Crystal	Symmetry	Case	Method	Remark	Result	experiment
Sr3AlNbO7	I4mm	+0.5% biaxial strain in the (001) plane	HSE06@PBE	-	computed smallest direct gap 2.631 eV	-
Si7Ge	P-43m, no. 215	-	HSE06@PBE	-	computed smallest direct gap 0.956 eV	-
w-aluminium nitride	-	-0.75% uniaxial strain along [11-20]	PET-OMat-S (machine-learned potential)	-	energy relative to the unstrained cell 0.620 meV/atom; uniaxial stress, positive in tension -2.495 GPa	-
Mg5ZnSe6	Cmmm, no. 65	-	PBE	doubtful	electron effective mass 0.21 m_e	-
SnGeSi4	P3m1, no. 156	+0.75% uniaxial strain along [1-100]	LDA	-	volume 22 Å³/atom	-
Cu3O2Se	P-6m2, no. 187	-	PBE+D3	doubtful	density of states within about 0.4 eV of the Fermi level 0.525 states/eV per atom	-
W3MoO12	P4, no. 75	-3% biaxial strain in the (100) plane	PBEsol	-	lowest optical phonon at the zone centre (negative if imaginary) -213.4 cm⁻¹	-
SrPbTi2O6	I-42m, no. 121	-	SevenNet-l3i5 (machine-learned potential)	-	volume 12 Å³/atom	-
wurtzite SiGe	-	-	GFN1-xTB (tight binding)	-	energy relative to the P3m1 structure 11.17 meV/atom	-
Bi4AsO4Br	C2/m, no. 12	-2% uniaxial strain along [100]	PBE	-	volume 20 Å³/atom	-
alpha-quartz silicon(IV) oxide	-	+2% biaxial strain in the (0001) plane, other dimensions held	HSE06@PBE	-	computed band gap 7.4 eV	unstrained SiO2 (α-quartz, P3121): band gap 8.9 eV
Pb4SSe3	I4/mmm, no. 139	+1.5% uniaxial strain along [001]	PET-OMAD-S (machine-learned potential)	-	volume 28 Å³/atom	-